Computed values

At the HSE06 + SOC level, conduction electrons in Mg2TiTa2N6 in C2/m shows a Seebeck coefficient at 900 K (doping 1e+18 per cm³) of -658 μV/K, a Seebeck coefficient at 900 K (doping 1e+19 per cm³) of -461 μV/K, a Seebeck coefficient at 900 K (doping 1e+20 per cm³) of -274 μV/K and a Seebeck coefficient at 900 K (doping 1e+21 per cm³) of -117 μV/K.